Computed values

crystal  space group  method  result  expt.
Ti3SnC2 MAX phase  P63/mmc  DFT-r2SCAN  shear modulus 122 GPa; Young's modulus 295 GPa  Young's modulus 245 GPa (312 MAX phase, polycrystal, 298 K, nanoindentation)
BAsO3  P212121  HSE06+D3  calculated band gap 5.16 eV  -